Mn6InGaN2 [P4/mmm], -1.5% biaxial strain in the (001) plane by DFT (PBEsol) → mean density of states in a window of roughly ±0.2 eV centred on EF 0.765 states/eV per atom, near-EF spin polarization -33.73 %, maximum local spin moment 2.207 μB, E_strained − E_unstrained 7.808 meV/atom, average in-plane stress (tensile positive) -8.150 GPa
orthorhombic NbFeLiO₄ [Imma], -2.4% uniaxial strain along [100] by DFT-LDA → maximum local spin moment 3.307 μB, E_strained − E_unstrained 2.032 meV/atom, uniaxial tensile stress (negative in compression) -2.420 GPa